Calculated properties

ωB97X-D3(BJ) run on transition state of the gas-phase ligand exchange Cu(acac)2 + SiH2I2 → Cu(acac)I + SiH2IOC(CH3)(CHC(CH3)(O)), doublet path; acac: acetylacetonate finished: imaginary frequency ν‡ (absolute value) = 81 cm^-1, Σq_Hirshfeld (atoms of reactant 1) = 0.14 e, summed atomic spin populations Σρ_spin of the reactant 1 fragment = 1.00
r²SCAN on HSE06 geometries run on 4H-SiC (P63mc), Mg on Si's site next to N on C's site, 4H polytype, charge 0, spin 1/2, on the hexagonal site of C and the quasi-cubic site of Si, about C1 symmetry, nucleus: Mg with 3 C at 2.06 to 2.18 Å and 1 N at 2.07 Å, part of the defect, 2.18 Å from the atom with the most spin finished: ²⁵Mg quadrupolar coupling constant C_Q = 12.0 MHz, Voronoi spin population of the atom = 0.050 electrons
DD-PBE0 on HSE06 geometries run on beta-Ga2O3 (C2/m), Ca on Ga's site next to Li on Ga's site, charge 0, spin 1/2, on the Ga site with 4 O at a mean 1.84 Å and the Ga site with 6 O at a mean 2.00 Å, about C1 symmetry finished: total spin population on the Ca atoms = 0.00 electrons, total spin population on the Ga atoms = 0.00 electrons, total spin population on the Li atoms = 0.00 electrons, total spin population on the O atoms = 1.00 electrons
HSE06 on r²SCAN geometries run on amorphous In-Ga oxide (In:Ga = 1:5), In atom (bonded to 6 O; 3.63 Å from the defect) at interstitial H (charge -1; as H on metal; nearest metals Ga at 1.6 Å, Ga at 2.3 Å, Ga at 2.4 Å, Ga at 2.8 Å and Ga at 3.0 Å) (remark: such values missed their lab check, which had only other elements; a learned potential made the glass; usually not the lowest form at this charge; the sign means little, as η is near 1) finished: ¹¹⁵In quadrupole coupling C_Q (eQV_zz/h) = 166 MHz
LAK on r²SCAN geometries run on amorphous InGaZnO_x (In/Ga/Zn molar ratio 4/1/1), O atom (bonded to 3 In; 2.78 Å from the defect) at an O vacancy (charge +2; the missing O was bonded to 2 In and 1 Ga; nearest metals In at 2.3 Å, Ga at 2.6 Å, In at 2.8 Å, Zn at 3.0 Å and In at 3.8 Å) (remark: such values missed their lab check; a learned potential made the glass) finished: C_Q (e²qQ/h) of ¹⁷O = 5.09 MHz
PBEsol run on diffusion of the pair of substitutional Zn and a vacancy on Al sites along the Σ5 (310)[001] symmetric tilt grain boundary in CsCl-type IrAl (remark: not checked against measurements) finished: segregation energy referenced to the identical defect in bulk IrAl (negative values favor segregation) = 0.27 eV
HSE06-D3(BJ)//r²SCAN+rVV10 run on Si(110):H (1 H per top Si), etch step (*Si)(*SiH)2SiH + Br2(g) → (*Si)(*SiH)2SiBr + HBr(g) (Br2 replacing H), cell area 1.25 nm² (remark: its k-points omit Γ, so the gap may be too wide) finished: calculated thin-slab energy gap before the reaction step, taking surface states into account = 2.51 eV, pre-reaction highest occupied energy level of the slab with respect to vacuum = -5.54 eV, position of the slab's lowest empty level prior to reaction, with the vacuum level set to zero = -3.03 eV, calculated thin-slab band gap including surface states after the reaction step and removal of any gaseous product = 2.51 eV, highest occupied energy level of the slab relative to vacuum after the reaction step and removal of any gaseous product = -5.71 eV, slab LUMO energy vs. vacuum after reaction, with any gas-phase product removed = -3.20 eV
DD-PBE0 on HSE06 geometries run on rutile tin(IV) oxide (P4_2/mnm, no. 136), Cr-on-Sn substitution, charge 0, spin 1, about D2h symmetry, nucleus: O with 1 Cr at 1.93 Å and 2 Sn at 2.11 Å, 1.93 Å from the atom with the most spin, mean of 2 alike finished: ¹⁷O isotropic hyperfine coupling constant = 5.19 MHz, electron–nuclear dipolar coupling constant T for ¹⁷O (A∥ = A_iso + 2T) = 3.03 MHz, ¹⁷O quadrupole coupling constant = 4.80 MHz, Voronoi spin population of the atom = -0.044 electrons
r²SCAN+rVV10 with HSE06 band edges run on ordered In0.75Al0.25As (P-43m, no. 215), Pd-on-Al substitution, alloy with ordered site occupancies, growth conditions best suited to forming the defect, μ_Pd − μ_Pd(elemental) = -0.78 eV, μ_Al − μ_Al(elemental) = -1.06 eV (remark: not checked against measurements) finished: formation energy at the VBM for charge state +2 = 1.92 eV, formation energy at the VBM for charge state +1 = 1.96 eV, formation energy at the VBM for charge state 0 = 2.28 eV, formation energy at the VBM for charge state -1 = 2.95 eV, formation energy at the VBM for charge state -2 = 4.09 eV, formation energy at the VBM for charge state -3 = 5.58 eV
HSE06 on r²SCAN+rVV10 geometries run on non-polar orthorhombic (Pbcn) HfO2 with Y on 9.38% of the cation sites and V on 9.38% of the cation sites, stress-free, one quasi-random Hf26Y3V3O64 cell (remark: not checked against measurements) finished: calculated bandgap energy (counting any defect levels) = 3.6 eV
HSE06 run on Ga_Si near the SiO2/Al0.25Ga0.75N heterointerface on the polar faces, 2.3 Å into the amorphous SiO2 from interface 1, the metal face, (0001), of Al0.25Ga0.75N against SiO2, at a site bonded to 4 O, Fermi level at the VBM of Al0.25Ga0.75N, against α-Ga and Si (remark: one site in one model; a hybrid's energy for a metal is a doubtful reference; not checked against measurements) finished: formation energy of the -1 charge state = 5.82 eV
LAK on r²SCAN geometries run on amorphous In-Ga-Zn oxide (In:Ga:Zn = 2:1:2), O atom (bonded to 2 In and 2 Ga at 1.84 to 2.23 Å), defect-free, quenched sample 6 (remark: such values missed their lab check; a learned potential made the glass) finished: C_Q (e²qQ/h) of ¹⁷O = 2.14 MHz